polar orthorhombic hafnium oxide (Pca21, orthorhombic), (C_O + Ta_Hf) complex, net charge +3, oxygen site of coordination number 3, defect symmetry C1 / RPBE at r2SCAN's lattice / mean C–O distance (defect C to 2 O neighbours) 1.508 angstrom